Simulation summary

When an In atom (neighbours O at 2.08, 2.08, 2.14, 2.19 and 2.20 Å; nearest metal Ga at 3.23 Å) in amorphous In-Ga-Zn oxide (In:Ga:Zn = 1:2:1) (defect-free, quenched sample 3) is calculated with LAK ΔSCF on r2SCAN geometries (remark: not checked against measurements; a learned potential made the glass), the EB(In 3d) − ⟨EB(In 3d, defect-free film)⟩ is 0.36 eV.

When an added chlorine atom in amorphous MoN (in one cell, at the most stable site, with nearby atoms Mo 2.54, Mo 2.58, Mo 2.58, N 2.91 Å away, without zero-point energy) is calculated with RPBE on rescaled r2SCAN geometries (remark: not checked against measurements; a site's energy may be too low, if the glass itself settled; a most stable site has a host atom moved to another place, and a lower one may have been missed; a learned potential made the glass), the solution energy Es per dissolved atom at the energetically preferred site, from Cl2 gas is -0.52 eV.

When an H atom (neighbours Ga at 1.58 Å (which has 3 O); nearest O at 2.54 and 2.59 Å) at an O vacancy holding two H (charge +1; as one H on metal and a hydroxyl; the missing O was bonded to 3 Ga; nearest metals Ga at 2.0 Å, Ga at 2.2 Å, Ga at 2.6 Å, Ga at 2.7 Å and Ga at 2.9 Å) in a-Ga2O3 is calculated with r2SCAN (remark: not checked against measurements; a learned potential made the glass; this form is never the stable one in HSE06), the Fermi contact term of the ¹H hyperfine interaction is 21.7 MHz, the principal value of A(¹H) with the smallest magnitude is 19.7 MHz, the ¹H hyperfine coupling tensor principal component (intermediate in magnitude) is 19.8 MHz and the ¹H hyperfine coupling tensor principal component (largest in magnitude) is 25.6 MHz.

We ran HSE06 on r2SCAN geometries on a Zn atom (neighbours O at 1.88, 1.94 and 2.04 Å; nearest metal Ga at 3.00 Å; 1.89 Å from the defect) with the most spin in its sphere at an O vacancy (charge +1; the missing O was bonded to 4 Zn; nearest metals Zn at 1.9 Å, Zn at 2.0 Å, Zn at 2.3 Å, Zn at 2.5 Å and Zn at 2.6 Å) in amorphous multicomponent oxide with In, Ga and Zn cations in a mole ratio of 1:3:6 (remark: a learned potential made the glass; it may ionize in a larger cell; this form is never the stable one in HSE06) and found that its Ns↑ − Ns↓ in the atom's PAW sphere is 0.042 electrons, its on-site p spin magnetisation within the PAW radius is 0.039 electrons and its d component of the site-projected spin magnetisation (PAW sphere) is 0.012 electrons.

We ran r2SCAN on V_Ti migration in dititanium nitride (space group P42/mnm) (diffusion of the material's own atoms) and found that its relaxation volume in the lowest-energy state is -2.7 Å^3 and its saddle-point relaxation volume is -1.7 Å^3.

We ran r2SCAN+rVV10 on a surface Al atom (bonded to F and 3 N; 1.7 Å below the adsorbate-free surface's top heavy atom; one of 3 alike) beside reacted AlCl3 (split into AlCl2 (on Al and F) and Cl (on Al)) on AlN(0001) with 3/4 ML of F (1 ML = one per top-layer Al atom) (θ = 1.00 nm⁻²) (remark: the slab has an unscreened polarization field; other products may be lower) and found that its interatomic distance between bonded Al and F atoms is 1.65 angstrom, its shortest Al-N bond distance is 1.90 angstrom and its largest bond length d(Al–N) is 1.93 angstrom.

We ran transition-state theory on optB88-vdW//r2SCAN+rVV10 on the reaction SiMe2(tBu)(NMe2) → C8H20NSi* + H* (by C-H scission; SiMe2(tBu)(NMe2) = (tert-butyl)(dimethylamino)dimethylsilane) on bare copper(111) (lateral cell area 0.88 nm², under 10 Pa of gas) (remark: r2SCAN+rVV10 missed its lab check on sticking probabilities; assumes that the H is carried off) and found that its log10 of the net rate per site in s⁻¹ at 150 °C, ignoring competing reactions is -2.1, its log10 of the net rate per site in s⁻¹ at 250 °C, ignoring competing reactions is -2.1, its log10 of the net rate per site in s⁻¹ at 350 °C, ignoring competing reactions is -2.0 and its log10 of the net rate per site in s⁻¹ at 450 °C, ignoring competing reactions is -1.9.

When CuP10 (space group P-1) is calculated with r2SCAN+rVV10//rev-vdW-DF2 (remark: not checked against measurements), the formation free energy at 200 °C with harmonic phonons, referenced to solid Cu and black phosphorus is -0.067 eV atom⁻¹, the formation free energy at 300 °C with harmonic phonons, referenced to solid Cu and black phosphorus is -0.066 eV atom⁻¹ and the formation free energy at 400 °C with harmonic phonons, referenced to solid Cu and black phosphorus is -0.065 eV atom⁻¹.

When B on Y's site in YAl3N4 (space group Cm) (an ordered alloy) is calculated with DD-RSH-CAM, the highest stable charge state is 2 e and the lowest charge state that is stable is 0.00 e.

When Y,Ge-codoped t-ZrO2 (P42/nmc) with 6.25% Y and 3.12% Ge on the cation sublattice and 1.56% of O sites vacant for charge compensation (zero pressure, one Zr29Y2GeO63 SQS) is calculated with LDA (remark: not checked against measurements), the one third of the trace of the optical dielectric tensor is 5.45.

We ran PBE0-D3(BJ)//ωB97X-D3(BJ) on the gas-phase reaction between SiH3N(CH3)2 and atomic H yielding SiH3N(CH2)(CH3) and H2 by abstraction and found that its enthalpy of reaction at 298 K is -46.3 kJ mol⁻¹.

When HfCo6Ge6 (space group P6/mmm) (r2SCAN structure) is calculated with r2SCAN + SOC, the average Fermi velocity is 3.79 ×10⁵ m/s.

When the S–O complex (S_O–O_i) in α-quartz silicon(IV) oxide (space group P3221) (charge 0, atom: O with 1 Si at 1.63 Å and 1 S at 1.69 Å, 1.7 Å from the defect) is calculated with r2SCAN ΔSCF (remark: such values missed their lab check), the O 1s core-level binding energy shift from the defect-free crystal is -0.06 eV, the O 1s BE shift due to initial-state effects, relative to the perfect lattice is 0.58 eV and the final-state contribution to the O 1s core-level shift relative to the perfect crystal is -0.64 eV.

We ran r2SCAN with HSE06 band edges on Ru substituting for La (Ru_La) in hexagonal lanthanum(III) oxide (Δμ_Ru = 0 eV, Δμ_La = 0 eV, relative to the elemental phases) (remark: not checked against measurements) and found that its charge-state -2 formation energy (EF at the VB maximum) is 14.81 eV, its charge-state -3 formation energy (EF at the VB maximum) is 18.92 eV and its formation energy ΔEf with the Fermi level at the center of the bandgap is 7.93 eV.

When an O atom (bonded to 2 In and 1 Zn; 3.96 Å from the defect) at interstitial H (charge +1; as a hydroxyl; nearest metals Zn at 2.7 Å, Zn at 2.7 Å, Zn at 2.7 Å, Zn at 3.5 Å and In at 3.8 Å) in low-density amorphous InGaZnO4 (5.24 g/cm³) is calculated with HSE06 on r2SCAN geometries (remark: such values missed their lab check; a learned potential made the glass), the C_Q(¹⁷O) is 3.95 MHz.

When the reaction BHCl2* → BHCl* + Cl* on Rh(211) is calculated with harmonic transition-state theory on RPBE//rev-vdW-DF2, the decadic logarithm of the forward rate coefficient in s⁻¹ at 200 °C is 11.3, the decadic logarithm of the forward rate coefficient in s⁻¹ at 300 °C is 11.6, the decadic logarithm of the forward rate coefficient in s⁻¹ at 400 °C is 11.8, the lg(k_rev/s⁻¹) at 300 °C, site-normalised, unit coverages is 3.9 and the log₁₀ of the surface reaction probability per collision from the gas phase at 300 °C is 0.0.

When N adatom on bcc Mo(110), one per surface cell (surface cell area 112 Å²) is calculated with r2SCAN + Boltzmann transport (remark: this method missed its lab check), the surface diffuseness 1 − p (0 = fully specular) is 0.409, the surface-scattering contribution to the resistivity–thickness product per surface, thick-film limit, averaged over current directions is 4.31 μΩ cm nm, the thickness-normalized surface resistivity contribution, Δρ·t per surface, thick film, [001] current direction is 5.06 μΩ cm nm, the thickness-normalized surface resistivity contribution, Δρ·t per surface, thick film, [1-10] current direction is 3.57 μΩ cm nm, the non-specular (diffuse) scattering cross section per defect is 34.1 Å² and the excess ρ·t over the clean surface for a normalized defect density of 1 nm⁻² is 3.59 μΩ cm nm.

We ran r2SCAN on cobalt interstitial in amorphous Si3N4 (q = +2, ensemble mean over amorphous models, lowest-energy site in each) (remark: this method missed its lab check; a learned potential made the glass; the guest binds to a flaw of the glass in some cells) and found that its distance between Co and the closest atom is 1.97 angstrom.

We ran r2SCAN+rVV10 on a rutile cell of 8 TiO2 formula units in which 1 Y and 1 V occupy Ti sites (minimum-energy configuration among those examined, no residual stress, sp. gr. Cm) (remark: not checked against measurements; functionals give different forms of the rutile cell) and found that its greatest distance of any O atom from its ideal site is 0.29 angstrom.

When the gas-phase dissociative ionization e⁻ + MoO2Cl2(OH2) → MoO2Cl(OH2)⁺ + Cl + 2 e⁻ is calculated with ωB97M-V//ωB97X-D3(BJ) (remark: not checked against measurements), the 0 K thermochemical limit for the reaction is 11.30 eV.

When the reaction Ga(CH3)3(g) → Ga(CH3)2* + CH3* (dissociative adsorption) at the two atoms of one dimer (bare Si and bare Si) on 2×1-reconstructed Si(001), otherwise H-terminated (2.36 nm² surface cell) is calculated with HSE06-D3(BJ)//r2SCAN+rVV10 (remark: not checked against measurements), the energy change on going from the separated reactants to the product is -3.06 eV.

We ran r2SCAN+rVV10 on the reaction O-H* + MoOF4 → O-MoOF3* + HF on TiN(111), with a full layer of O in the places of the next N, and H on one O in three (0.93 nm² cell) and found that its Bader charge on the reacting H atom in the transition state is 0.69 e, its Bader charge on the reacting Mo atom in the transition state is 2.78 e and its Bader charge on the reacting F atom in the transition state is -0.73 e.

We ran HSE06 on Mg substituting for In (Mg_In) in zinc-blende indium monoarsenide (in the q = -1 charge state) and found that its isotropic on-site force constant of Mg is 6.0 eV/Å².

We ran rev-vdW-DF2 on H overlayer of adatoms on Si-terminated Mo5Si3(110) (surface cell area 1.01 nm²) (remark: not checked against measurements) and found that its mean formation energy per adsorbate at 13.9 per nm², against H2(g) is -0.18 eV, its mean formation energy per adsorbate at 15.9 per nm², against H2(g) is -0.14 eV, its mean formation energy per adsorbate at 19.9 per nm², against H2(g) is -0.07 eV and its mean formation energy per adsorbate at 23.9 per nm², against H2(g) is 0.01 eV.